Computed values

Q: What does r2SCAN+rVV10 give for rhombohedral NaInS2(10-11) covered by trigonal MgBr2(0001)?
A: The work of separation is 0.181 J/m², the shortest distance across is 2.96 Å and the interface dipole is 0.0402 eV.

Q: What does r2SCAN+rVV10 give for rhombohedral Te4O9(0001) covered by orthorhombic PtSi(100) (remark: this method failed a lab check: work of separation)?
A: The work of separation is 1.19 J/m².

Task: estimate the r2SCAN+rVV10 result for hcp Er(10-10) covered by B1 ErAs(100).
Answer: work of separation 1.68 J/m², shortest distance across 2.73 Å and contact potential 0.523 eV

Task: estimate the r2SCAN+rVV10 result for Pbca HfO2(010) on R-3m Bi2Te2Se(0001).
Answer: work of separation 0.368 J/m², shortest distance across 2.91 Å and interface dipole 0.620 eV

Q: What does r2SCAN+rVV10 give for Pm-3m RbGeI3(110) on C2/c ZnSiO3(010)?
A: The work of separation is 0.466 J/m², the shortest distance across is 1.94 Å and the interface dipole is 0.257 eV.

Q: What does r2SCAN+rVV10 give for orthorhombic InBr(110) covered by orthorhombic CaZrO3(100)?
A: The work of separation is 0.842 J/m², the shortest distance across is 2.20 Å and the interface dipole is -1.08 eV.

Q: What does r2SCAN+rVV10 give for P63/mmc C(0001) on Pnna GeAsSe(001) (remark: this method failed a lab check: work of separation)?
A: The work of separation is 0.206 J/m².

Q: What does r2SCAN+rVV10 give for tetragonal CuGaSe2(110) covered by tetragonal CuInSe2(110)?
A: The work of separation is 1.10 J/m², the shortest distance across is 2.38 Å and the interface dipole is 0.0122 eV.

Task: estimate the r2SCAN+rVV10 result for cubic RuSe2(100) covered by tetragonal GeO2(100), coincidence cell 2.
Answer: work of separation 0.672 J/m², shortest distance across 2.30 Å and interface dipole 1.04 eV

Q: What does r2SCAN+rVV10 give for anti-K2NiF4-type Ca4P2O(001) covered by tetragonal PtS(101)?
A: The work of separation is 1.17 J/m², the shortest distance across is 2.23 Å and the interface dipole is 2.34 eV.

Q: What does r2SCAN+rVV10 give for B1 ErAs(100) covered by tetragonal ZrAl3(001)?
A: The work of separation is 2.17 J/m², the shortest distance across is 2.71 Å and the contact potential is 0.126 eV.

Q: What does r2SCAN+rVV10 give for Cmc21 Rb2S3(110) on P63mc GaN(10-10), fit 2?
A: The work of separation is 0.562 J/m², the shortest distance across is 2.35 Å and the interface dipole is -1.95 eV.

Task: estimate the r2SCAN+rVV10 result for Pbcn W2C(010) on P42/mnm MgSb2O6(101) (remark: this method failed a lab check: work of separation).
Answer: work of separation 3.27 J/m²

Task: estimate the r2SCAN+rVV10 result for tetragonal CuInS2(110) covered by orthorhombic perovskite BaTiO3(010).
Answer: work of separation 1.21 J/m², shortest distance across 2.24 Å and interface dipole -1.16 eV

Task: estimate the r2SCAN+rVV10 result for high-temperature hexagonal BaAl2O4(0001) covered by trigonal Sb2Te(0001) (remark: this method failed a lab check: work of separation).
Answer: work of separation 0.421 J/m²

Q: What does r2SCAN+rVV10 give for cubic Ar(111) covered by hexagonal WS2(0001)?
A: The work of separation is 0.155 J/m², the shortest distance across is 3.66 Å and the interface dipole is 0.0813 eV.

Task: estimate the r2SCAN+rVV10 result for cubic Laves phase YRh2(100) covered by face-centered cubic Al(100).
Answer: work of separation 3.96 J/m², shortest distance across 2.32 Å and contact potential -0.0712 eV

Task: estimate the r2SCAN+rVV10 result for Pnma Co2Si(100) on Fd-3m C(100) (remark: this method failed a lab check: work of separation).
Answer: work of separation 4.68 J/m²

Q: What does r2SCAN+rVV10 give for tetragonal CuAlS2(101) covered by fcc Ni(111) (remark: this method failed a lab check: work of separation)?
A: The work of separation is 1.68 J/m².

Q: What does r2SCAN+rVV10 give for Sr(111)/KCl(001) (remark: this method failed a lab check: a work of adhesion's change between two substrates)?
A: The work of separation is 0.200 J/m², the work of adhesion (at most twice the metal's surface energy) is 0.198 J/m² and the contact angle is 123 degrees.

Q: What does r2SCAN+rVV10 give for tetragonal Zr3GeO8(103) covered by tetragonal Pt2Si(100) (remark: this method failed a lab check: work of separation)?
A: The work of separation is 1.74 J/m².

Task: estimate the r2SCAN+rVV10 result for hexagonal ZnS(0001)A [4H polytype] covered by A15 Nb3Au(111) (remark: this method failed a lab check: work of separation).
Answer: work of separation 2.66 J/m²

Q: What does r2SCAN+rVV10 give for hexagonal MoS2(0001) covered by rhombohedral InSe(0001)?
A: The work of separation is 0.244 J/m², the shortest distance across is 3.38 Å and the interface dipole is 0.0323 eV.

Task: estimate the r2SCAN+rVV10 result for ferroelectric orthorhombic HfO2(110) covered by body-centered cubic W(110), coincidence cell 3 (remark: this method failed a lab check: work of separation).
Answer: work of separation 2.13 J/m²

Task: estimate the r2SCAN+rVV10 result for cubic HfPdSn(100) covered by tetragonal Ba2Nb5O9(001) (remark: this method failed a lab check: work of separation).
Answer: work of separation 1.16 J/m²

Q: What does r2SCAN+rVV10 give for Na(110)/Ta-terminated tungsten carbide-structured TaN(0001)?
A: The work of separation is 1.62 J/m², the work of adhesion (at most twice the metal's surface energy) is 0.526 J/m², the contact angle is 0 degrees and the spacing is 2.86 Å.

Q: What does r2SCAN+rVV10 give for tetragonal BaTiO3(100) covered by trigonal Pr2O2S(01-11)?
A: The work of separation is 1.72 J/m², the shortest distance across is 1.94 Å and the interface dipole is -0.853 eV.

Q: What does r2SCAN+rVV10 give for tetragonal LaOF(100) covered by pyrite-type PdAs2(100) (remark: this method failed a lab check: work of separation)?
A: The work of separation is 0.781 J/m².

Q: What does r2SCAN+rVV10 give for chalcopyrite AgGaTe2(101) covered by tetragonal AlInP2(100) [zincblende (110)]?
A: The work of separation is 0.710 J/m², the shortest distance across is 2.35 Å and the interface dipole is -0.0191 eV.

Q: What does r2SCAN+rVV10 give for cubic K2O(111) covered by rhombohedral KLaO2(0001)?
A: The work of separation is 0.630 J/m², the shortest distance across is 2.54 Å and the interface dipole is -0.851 eV.

Q: What does r2SCAN+rVV10 give for face-centered cubic Au(111) covered by hexagonal Mg(0001)?
A: The work of separation is 2.47 J/m², the shortest distance across is 2.59 Å and the contact potential is -1.36 eV.

Task: estimate the r2SCAN+rVV10 result for Fm-3m NaF(100) on I-42d AgGaS2(110).
Answer: work of separation 0.276 J/m², shortest distance across 1.89 Å and interface dipole -1.65 eV